Computed values

amorphous InGaZnO4, O atom (bonded to 2 In, 1 Ga and 1 Zn; 2.42 Å from the defect) at interstitial H (charge +1; as a hydroxyl; nearest metals Zn at 2.3 Å, In at 2.5 Å, Zn at 2.6 Å, Ga at 2.6 Å and Zn at 2.8 Å); HSE06 on r2SCAN geometries (remark: such values missed their lab check; a learned potential made the glass); ¹⁷O quadrupole coupling C_Q (eQV_zz/h): -2.18 MHz